Calculated properties

compound & space group & case & functional & result & observed \\
\hline
rhombohedral Fe₂O₃ & R3̄c, #167 & - & PBEsol & lattice parameter a 4.698 Å; length of lattice vector c 13.19 Å; theoretical density 6.312 g/cm3; ⟨d_NN⟩ 1.868 Å; shortest nearest-neighbor distance 1.868 Å & Fe2O3 (α, R-3c): density 5.24 g/cm³ (mineral) \\
monoclinic GeSi₃O₈ & C2, #5 & B_Si (site 2 of 2), 1 in 6 & PBEsol & lattice parameter a 6.981 Å; b-axis lattice constant 6.940 Å; length of lattice vector c 6.784 Å; average nearest-neighbor distance at the 4-coordinate dopant site 1.458 Å & - \\
trigonal AlIn₂Sb₃ & P3m1, #156 & - & PBEsol & lattice parameter a 4.529 Å; length of lattice vector c 11.07 Å; theoretical density 5.253 g/cm3; ⟨d_NN⟩ 2.741 Å; shortest nearest-neighbor distance 2.664 Å & - \\
FeNiB2 & P21/m & - & PBEsol & lattice parameter a 3.924 Å; b-axis lattice constant 3.016 Å; length of lattice vector c 5.200 Å; theoretical density 7.349 g/cm3; ⟨d_NN⟩ 1.945 Å; lattice angle β of the conventional cell 91.60 degrees & - \\
T2-Al₂MgC₂ & - & Sn_Al, 1 in 12 & PBEsol & lattice parameter a 3.410 Å; length of lattice vector c 5.838 Å; average nearest-neighbor distance at the 4-coordinate dopant site 2.209 Å; change in average atomic volume 3.216 % & - \\
tetragonal CoRuMoTi₃ & P4mm, #99 & Ta_Ti (next to 4 Mo and 4 Ru), under +0.5% of biaxial strain in the (001) plane, 16.7% Ta & PBE & lattice parameter a 3.093 Å; length of lattice vector c 9.246 Å; average nearest-neighbor distance at the 8-coordinate dopant site 2.724 Å; change in average atomic volume 0.553 % & - \\
trigonal Ba₃P & P3̄1m, #162 & - & r²SCAN & lattice parameter a 8.202 Å; length of lattice vector c 8.103 Å & - \\
orthorhombic Al₂GaInSb₄ & P222, #16 & Cd_In, 16.7% Cd & PBEsol & lattice parameter a 3.092 Å; b-axis lattice constant 7.813 Å; length of lattice vector c 7.889 Å; average nearest-neighbor distance at the 6-coordinate dopant site 2.990 Å; change in average atomic volume -0.306 % & - \\